Calculated properties

[DFT-LDA] CdHg3Zn6S10 in Pm (remark: doubtful: it includes the strain energy of another functional's geometry): energy of mixing ΔE_mix (reference states: Hg2Zn3S5 and Cd2Zn3S5, both in space group R3m) = -1.573 meV/atom